Calculated properties

Compound  Space group  Case  Theory  Result  expt.
Se8S  P2/c  (011) surface  r2SCAN+rVV10  surface energy 0.17 J/m2  -
trigonal LiCr(TeO3)2  P3  -  r2SCANh  volume 13.7 Å³/atom  -
β-gold monoselenide  -  -  rev-vdW-DF2  density 9.83 g/cm³; energy above competing phases -29 meV/atom; states at Fermi level 0.12 per eV per atom  -
CsNb6S8  P-6  -  linear response in r2SCAN  electron-phonon coupling λ in r2SCAN 0.48  -
rhombohedral Al2B2O  R-3m  -  GGA-PBEsol  bulk modulus 172 GPa  -
tetragonal Hf2TiIr3BiSb2  I-4m2  -  r²SCAN  magnetic moment 0.00 μB/atom  -
Ag3Cu3Ta2Te8  R3m  temperature: 600, bands: hse06, doping: 19  Boltzmann transport at a constant relaxation time (r2SCAN's bands fitted to HSE06's, with spin-orbit coupling)  Seebeck coefficient with 10¹⁹ holes per cm³ at 600 K from the bands alone 393 μV/K; conductivity mass with 10¹⁹ holes per cm³ at 600 K 0.67 mₑ; complexity factor with 10¹⁹ holes per cm³ at 600 K 2.0; peak power factor with holes at 600 K for 10 fs 25.8 μW/(cm K²); peak power factor with holes at 600 K for 10 fs along the best axis 27.6 μW/(cm K²); ratio of the best axis's peak power factor with holes at 600 K to the worst axis's at that doping 1.2  -
monoclinic Mg2Sn2AsP3  C2  -  AMSET without the carriers' screening of phonons (r2SCAN's bands fitted to HSE06's, with spin-orbit coupling)  share of polar phonons in the pure crystal's scattering of electrons at 900 K 93 %; ratio of the best axis's peak power factor with electrons at 900 K by AMSET to the worst axis's at that doping 1.4; peak power factor with electrons at 900 K by AMSET along the best axis 36.5 μW/(cm K²); conductivity with 10¹⁹ electrons per cm³ at 900 K by AMSET 118 S/cm; mobility with 10¹⁹ electrons per cm³ at 900 K by AMSET 74 cm²/(V s)  -
monoclinic HBO2 (metaboric acid)  Cc  -  r²SCAN  density 2.59 g/cm³; energy above competing phases 47 meV/atom  HBO2 (I, cubic, P-43n): density 2.486 g/cm³
monoclinic Na3AgMgTeO6  C2  temperature: 300  Boltzmann equation in PET-MAD, on a structure that the potential relaxed and DFT didn't  share of the lattice thermal conductivity that is tunnelling between modes at 300 K by the Boltzmann equation in a learned potential 14.57 %; share of the heat-carrying phonons' scattering that is by four-phonon collisions at 300 K by the Boltzmann equation in a learned potential 9.3 %; free path beyond which half of the heat is carried at 300 K by the Boltzmann equation in a learned potential 6.6 nm; lattice thermal conductivity along a at 300 K by the Boltzmann equation in a learned potential 2.78 W/(m K); lattice thermal conductivity along b at 300 K by the Boltzmann equation in a learned potential 1.86 W/(m K); lattice thermal conductivity along c at 300 K by the Boltzmann equation in a learned potential 2.27 W/(m K)  -
trigonal K3Lu(AsO4)2  P-3m1  -  HSE  calculated band gap 5.85 eV  -
YSbSe3  Pnma  -  r²SCAN  shear modulus 19 GPa; Young's modulus 47 GPa  -